At the r2SCAN + T-matrix and Boltzmann transport level, Ni replacing Zn in zinc oxide (defect charge +1, spin moment 3 μB, concentration 1·10²⁰ cm⁻³, neglecting scattering by free electrons and holes) (remark: this method missed its lab check on dopants that give free carriers; the defect's scattering is probably a little low; leaves out scattering by the defect's spin or reorientation) shows an average phonon-defect relaxation rate 1/τ at 1.5 THz, force-constant change only of 0.40 ns⁻¹, an average phonon-defect relaxation rate 1/τ at 2 THz, force-constant change only of 1.1 ns⁻¹, an average phonon-defect relaxation rate 1/τ at 3 THz, force-constant change only of 10 ns⁻¹ and an average phonon-defect relaxation rate 1/τ at 4 THz, force-constant change only of 13 ns⁻¹.
According to PBE0-D3(BJ)//ωB97X-D3(BJ), the gas-phase dissociation tmeda → CH2NMe2 + CH2NMe2 (parent molecule: tetramethylethylenediamine) (remark: not checked against measurements) has a dissociation energy at 0 K of 2.82 eV.
According to rev-vdW-DF2, the reaction TiI* → Ti* + I* on Si-terminated TiSi(210) (axes b < c < a) (remark: this method puts whole depositions too far uphill) has a reaction energy with each species adsorbed separately of 1.01 eV.
At the r2SCAN+rVV10 level, bis(cyclopentadienyl)dimethylhafnium adsorbed on a full inhibitor layer of aniline (bound by aniline + OH* → C6H6N* + H2O; 4.2 per nm²), less one molecule per cell, on amorphous HfO2 with 6.7 OH per nm² (1.19 nm² cell) (remark: one patch of a glass that a learned potential made) shows a d(C_mol···H_inh), shortest of 2.78 angstrom, a Hf height of the precursor above the pristine layer's top heavy atom of 1.5 angstrom and a total Bader charge of the adsorbed molecule of -0.01 e.
At the a collision-limit estimate on r2SCAN-D4//PBE0-D3(BJ) level, the gas-phase reaction LaCp3(AsH3) → LaCp3 + AsH3 (remark: not checked against measurements) shows a log10 of the upper limit to the high-pressure-limit rate constant (s⁻¹) at 200 °C of 12.9.
At the r2SCAN on r2SCAN+rVV10 geometries level, a vacuum-separated ZrO2 (101) slab containing 12 cation planes and constructed from the non-centrosymmetric orthorhombic structure (space group Pca2_1) (without surface passivation, polar axis along [001], surfaces designated by the film's polarization as cut) (remark: not checked against measurements; the film left that phase as it relaxed, and what it became depends on the search) shows a surface excess energy per unit area relative to the parent crystal, averaged over both sides of 1.846 J m⁻², an E − E(bulk monoclinic P21/c) of 406.1 meV per cation and a vacuum level offset ΔE_vac (positive polar face minus negative polar face) of 0.01 eV.
At the r2SCAN level, an O atom (bonded to 2 Ga and 1 Zn; 3.85 Å from the defect) at an O vacancy holding one H (charge -1; as H on metal; the missing O was bonded to 1 In, 1 Ga and 1 Zn; nearest metals Zn at 2.0 Å, In at 2.1 Å, Ga at 2.2 Å, Ga at 2.6 Å and Ga at 2.9 Å) in InGaZnO4 in the amorphous phase (remark: not checked against measurements; a learned potential made the glass; it may ionize in a larger cell; metals trap two of the electrons, and in HSE06 such forms are almost never as stable as charge +1; without the cell's charged background, about 0.2 eV higher per unit of positive charge; with the core hole its sign may differ) shows an initial-state O 1s core-level binding energy shift relative to the O average in the defect-free film of -0.18 eV and an O 1s binding energy shift without final-state effects, relative to the same atom in the absence of the defect of -0.07 eV.
At the LAK on r2SCAN geometries level, an In atom (with a share of the trapped electrons; neighbours O at 2.25, 2.25, 2.30 and 2.39 Å; nearest metal In at 3.01 Å; 3.86 Å from the defect) at interstitial H (charge -1; as a hydroxyl; nearest metals Ga at 2.5 Å, Zn at 2.7 Å, In at 2.7 Å, Zn at 3.1 Å and In at 3.2 Å) in amorphous In-Ga-Zn oxide (In:Ga:Zn = 4:1:1) (remark: such values missed their lab check, which had only other elements; a learned potential made the glass; it may ionize in a larger cell; metals trap two of the electrons, and in HSE06 such forms are almost never as stable as charge +1) shows a C_Q(¹¹⁵In) of 184 MHz and an EFG asymmetry parameter η of 0.85.